Simulation summary

compound & space group & system & theory & remark & result \\
\hline
spinel Co$_3$S$_4$ & - & (311) surface plane, terminated by S (out of 3 S), with Co, 3 S and S beneath, from the bulk band edges & r²SCAN & - & ionization energy 6.06 eV \\
LiTaF$_6$ & R-3 & (10-14) surface plane, terminated by a half layer of F, with a half layer of F and LiTaF$_2$ beneath & r²SCAN & - & outward relaxation of surface F atoms relative to the slab center 0.11 Å \\
VOTe & Pmmn & - & r²SCAN+rVV10 & - & E$_{form}$ -1.52 eV/atom \\
ZnInAlO$_4$ & Cmcm & F$_\text{O}$ center, site 8f at 0 0.24 0.52 & r²SCAN with HSE06 band edges & - & (1+/0) CTL above the VBM 3.30 eV; (1+/0) CTL below the CBM 0.03 eV \\
ScTi$_9$N$_9$ & P-1 & (010) surface plane, terminated by a half layer of Ti, with TiN beneath & r²SCAN & - & outward relaxation of surface Ti atoms relative to the slab center -0.23 Å \\
AgInS$_{0.2}$Te$_{1.8}$ & I-42d & disordered solid solution & r²SCAN+rVV10 & - & E$_{form}$ -0.34 eV/atom \\
KBiP2S6 & P21 & (10-1) surface, ending in S over 2 S & r²SCAN & - & average surface stress (f$_{xx}$ + f$_{yy}$)/2 (positive in tension) 0.0 N/m \\
monoclinic ZrO$_2$ & - & Mg$_\text{Zr}$–N$_\text{O}$ center & HSE06 & - & net magnetic moment of the defect with charge +3 0 Bohr magnetons; net magnetic moment of the defect with charge +2 1 Bohr magnetons; net magnetic moment of the defect with charge +1 0 Bohr magnetons; net magnetic moment of the defect with charge 0 1 Bohr magnetons; net magnetic moment of the defect with charge -3 0 Bohr magnetons \\
Si2ON2 & Cmc21 & H on O's site, in the growth that favours it most & r²SCAN with HSE06 band edges & further charges may be stable & defect formation enthalpy with the Fermi energy at midgap 2.57 eV \\
EuPdTl$_2$ & Cmcm & (010) surface plane, Eu-terminated, with 2 Tl beneath & r²SCAN & - & outward relaxation of surface Eu atoms relative to the slab center -0.32 Å \\
Cs2KMoF6 & Fm-3m & (111) surface, ending in half a plane of K over Cs & r²SCAN+U & - & E$_{SS}$ − E$_V$ (filled surface states) 0.14 eV; average surface stress (f$_{xx}$ + f$_{yy}$)/2 (positive in tension) 0.3 N/m \\
AgCuAl$_2$Se$_4$ & I-42m & N$_\text{Se}$ center & r²SCAN with HSE06 band edges & further charges may be stable & (0/1-) CTL above the VBM 0.49 eV; (0/1-) CTL below the CBM 1.25 eV \\